Calculated properties

At the scalar-relativistic r2SCAN level, a pair of neutral Fe and Sb atoms in vacuum (Φ = V/VC, with VC the bare-nucleus Coulomb repulsion, lowest electronic state found) (remark: not checked against measurements) shows a screening function at r = 1.3 Å of 0.00291, a screening function at r = 1.4 Å of 0.00200, a screening function at r = 1.5 Å of 0.00135, a screening function at r = 1.6 Å of 0.000862, a screening function at r = 1.8 Å of 0.000270 and a screening function at r = 2 Å of -4.69e-05.
At the HSE level, the B vacancy paired with H in an interstitial position (V_{B}–H_{i}) in c-BN (lowest formation energy configuration for each q) (remark: not checked against measurements) shows a trap level Et − Ev (-/2-) of 2.55 eV, a pressure coefficient of the (-1/-2) charge transition level with respect to the valence band edge of 4 meV/GPa and a pressure coefficient of EC − ε(-1/-2) of 0 meV/GPa.
According to rev-vdW-DF2//r2SCAN+rVV10, tricarbonyl(trimethylenemethane)ruthenium adsorbed on a full inhibitor layer of butanoic acid (bound by nPrCOOH + NH2* → C4H7O2* + NH3; 4.3 per nm²) on a-Si3N4 surface bearing 4.3 NH2 groups and 4.3 NH groups per nm² (in-plane cell area 1.16 nm²) (remark: not checked against measurements; one patch of a glass that a learned potential made; the slab has a lower form) has a molecular ΔE_ads (negative for binding) of -0.51 eV.
At the rev-vdW-DF2 level, the reaction AlH(hfac)* → Al(hfac)* + H* on Al-terminated θ-CuAl2(001) (hfac: hexafluoroacetylacetonate) (remark: the saddle has no imaginary mode on a rigid slab) shows a length of the breaking Al-H bond in the transition state of 3.30 angstrom, a Bader charge on the adsorbate in the transition state (net) of -2.22 e and a zero-point energy correction to the forward activation energy of -0.03 eV.
At the r2SCAN+rVV10//rev-vdW-DF2 level, the dissociation of adsorbed CH2CCHCCH into adsorbed CHCCHCCH and H on Mo(110) (remark: not checked against measurements) shows a reaction energy with each species adsorbed separately of -0.75 eV.
According to r2SCAN + T-matrix and Boltzmann transport, Al on Ge's site in zinc-blende GeSi (F-43m) (ordered model, charge -1, no free-carrier scattering, 1e20 defects/cm³) (remark: this method missed its lab check on dopants that give free carriers; the real, disordered material conducts heat much less well) has a mean phonon-defect scattering rate τ⁻¹ at 0.5 THz from the force-constant perturbation VK alone of 0.0027 ns⁻¹, a mean phonon-defect scattering rate τ⁻¹ at 1 THz from the force-constant perturbation VK alone of 0.044 ns⁻¹, a mean phonon-defect scattering rate τ⁻¹ at 1.5 THz from the force-constant perturbation VK alone of 0.24 ns⁻¹, a mean phonon-defect scattering rate τ⁻¹ at 2 THz from the force-constant perturbation VK alone of 1.1 ns⁻¹, a mean phonon-defect scattering rate τ⁻¹ at 3 THz from the force-constant perturbation VK alone of 23 ns⁻¹ and a mean phonon-defect scattering rate τ⁻¹ at 4 THz from the force-constant perturbation VK alone of 17 ns⁻¹.
At the PBEsol on r2SCAN geometries level, the coherent (10-11) twin boundary in hexagonal Hf (P63/mmc) (remark: not checked against measurements) shows a fault energy per unit area of 165 mJ/m².
According to r²SCAN, cubic In1 Sb1 (F-43m) (tensile loading in the [110] direction, uniaxial stress state) has a true axial stress σt under 15% tensile strain of 6.14 GPa, a true axial stress σt under 17.5% tensile strain of 6.62 GPa, a true axial stress σt under 20% tensile strain of 6.91 GPa, a true axial stress σt under 22.5% tensile strain of 6.92 GPa, a true axial stress σt under 23.8% tensile strain of 6.88 GPa and a true axial stress σt under 25% tensile strain of 6.54 GPa.
According to r2SCAN+rVV10, the reaction Si-C + NH3 → Si-NH2 + H-C of one molecule with one Si-C bond in H-free amorphous silicon oxycarbide with 9 at.% C (Si42C10O64 model) (single typical site, bond length 1.89 Å, target Si coordination: 2 O and 2 C, leaving C coordination: 4 Si, angles to the bond at C: 84°, 103°, 112°) (remark: this method missed its lab check on reaction energies; the glass is a bond-switching model; other bonds change too) has a Gibbs free energy of reaction at 25 °C with each gas at 1 bar of 1.52 eV, a Gibbs free energy of reaction at 400 °C with each gas at 1 bar of 2.23 eV and a Gibbs free energy of reaction at 900 °C with each gas at 1 bar of 3.14 eV.
At the ωB97X-D3(BJ) level, gaseous Mg(OEt)2⁻ (doublet, anion of: diethoxomagnesium) shows a zero-point vibrational energy (ZPVE) of 3.761 eV.
According to ωB97M-V//ωB97X-D3(BJ), the gas-phase DEA reaction PH2(NCO) + e⁻ → PH(NCO) + H⁻ (remark: not checked against measurements) has an Eth (thermochemical, 0 K) of 2.48 eV.
According to harmonic transition-state theory on r2SCAN+rVV10//rev-vdW-DF2, the dissociation of adsorbed CH2C(CH2)OH into adsorbed CH2C(CH2)O and H on Cu(111) (remark: the same calculation in rev-vdW-DF2 missed its lab check on barriers) has a log10 k_fwd (s⁻¹) at 200 °C of 5.2, a log10 k_fwd (s⁻¹) at 300 °C of 6.5, a log10 k_fwd (s⁻¹) at 400 °C of 7.4 and a log10 of the backward rate constant in site⁻¹ s⁻¹ at 300 °C and unit coverages of 4.3.